DFT results

BL Mn3Te4; r²SCAN+rVV10; perpendicular interlayer spring constant per unit area (k⊥): 60.4 GPa/nm; interlayer shear stiffness: 13.6 GPa/nm; interlayer gap between outermost atomic planes: 2.76 Å
BL TiNbSe4; r²SCAN+rVV10; perpendicular interlayer spring constant per unit area (k⊥): 68.3 GPa/nm; interlayer shear stiffness: 23.7 GPa/nm; interlayer gap between outermost atomic planes: 3.00 Å
bilayer KC2H3O3; r²SCAN+rVV10 (remark: this method failed a lab check: normal stiffness); perpendicular interlayer spring constant per unit area (k⊥): 36.3 GPa/nm
BL TcCl3; r²SCAN+rVV10 (remark: this method failed a lab check: normal stiffness); perpendicular interlayer spring constant per unit area (k⊥): 57.1 GPa/nm
BL CrSe2; r²SCAN+rVV10; perpendicular interlayer spring constant per unit area (k⊥): 77.6 GPa/nm; interlayer shear stiffness: 32.3 GPa/nm; interlayer gap between outermost atomic planes: 2.83 Å
BL ZnPSe3; r²SCAN+rVV10; perpendicular interlayer spring constant per unit area (k⊥): 47.5 GPa/nm; interlayer shear stiffness: 9.27 GPa/nm; interlayer gap between outermost atomic planes: 2.62 Å
bilayer InTe; r²SCAN+rVV10; perpendicular interlayer spring constant per unit area (k⊥): 32.2 GPa/nm; interlayer shear stiffness: 11.2 GPa/nm; interlayer gap between outermost atomic planes: 3.36 Å
BL RhNiTe4; r²SCAN+rVV10; perpendicular interlayer spring constant per unit area (k⊥): 93.5 GPa/nm; interlayer shear stiffness: 21.2 GPa/nm; interlayer gap between outermost atomic planes: 2.64 Å
BL LuCl(OH)2; r²SCAN+rVV10 (remark: this method failed a lab check: normal stiffness); perpendicular interlayer spring constant per unit area (k⊥): 166 GPa/nm
BL CaCl2O4; r²SCAN+rVV10 (remark: this method failed a lab check: normal stiffness); perpendicular interlayer spring constant per unit area (k⊥): 67.7 GPa/nm
BL Mo6AgTe6; r²SCAN+rVV10; perpendicular interlayer spring constant per unit area (k⊥): 43.5 GPa/nm; interlayer shear stiffness: 18.5 GPa/nm; interlayer gap between outermost atomic planes: 1.44 Å
bilayer Na2Sn(OH)6; r²SCAN+rVV10 (remark: this method failed a lab check: normal stiffness); perpendicular interlayer spring constant per unit area (k⊥): 125 GPa/nm
BL AlSiSe3; r²SCAN+rVV10; perpendicular interlayer spring constant per unit area (k⊥): 47.3 GPa/nm; interlayer shear stiffness: 8.79 GPa/nm; interlayer gap between outermost atomic planes: 3.43 Å
BL SrThBr6; r²SCAN+rVV10 (remark: this method failed a lab check: normal stiffness); perpendicular interlayer spring constant per unit area (k⊥): 108 GPa/nm
BL NaW2O2Br6; r²SCAN+rVV10 (remark: this method failed a lab check: normal stiffness); perpendicular interlayer spring constant per unit area (k⊥): 44.3 GPa/nm
bilayer MnSiTe3; r²SCAN+rVV10; perpendicular interlayer spring constant per unit area (k⊥): 41.4 GPa/nm; interlayer shear stiffness: 6.69 GPa/nm; interlayer gap between outermost atomic planes: 3.37 Å
bilayer Bi2Se2S; r²SCAN+rVV10; perpendicular interlayer spring constant per unit area (k⊥): 39.8 GPa/nm; interlayer shear stiffness: 16.6 GPa/nm; interlayer gap between outermost atomic planes: 2.86 Å
BL SnBi2S4; r²SCAN+rVV10; perpendicular interlayer spring constant per unit area (k⊥): 36.6 GPa/nm; interlayer shear stiffness: 15.8 GPa/nm; interlayer gap between outermost atomic planes: 2.77 Å
BL Sb2Se2S; r²SCAN+rVV10; perpendicular interlayer spring constant per unit area (k⊥): 41.0 GPa/nm; interlayer shear stiffness: 15.7 GPa/nm; interlayer gap between outermost atomic planes: 2.82 Å
2L-ZrNBr (SG 59); r²SCAN+rVV10 (remark: this method failed a lab check: normal stiffness); perpendicular interlayer spring constant per unit area (k⊥): 36.5 GPa/nm
bilayer AuSe; r²SCAN+rVV10; perpendicular interlayer spring constant per unit area (k⊥): 66.1 GPa/nm; interlayer shear stiffness: 35.5 GPa/nm; interlayer gap between outermost atomic planes: 1.59 Å
BL TiTeS; r²SCAN+rVV10; perpendicular interlayer spring constant per unit area (k⊥): 58.4 GPa/nm; interlayer shear stiffness: 17.0 GPa/nm; interlayer gap between outermost atomic planes: 3.25 Å
BL LaTe2S; r²SCAN+rVV10; perpendicular interlayer spring constant per unit area (k⊥): 57.2 GPa/nm; interlayer shear stiffness: 15.7 GPa/nm; interlayer gap between outermost atomic planes: 3.72 Å
BL NbF4; r²SCAN+rVV10 (remark: this method failed a lab check: normal stiffness); perpendicular interlayer spring constant per unit area (k⊥): 109 GPa/nm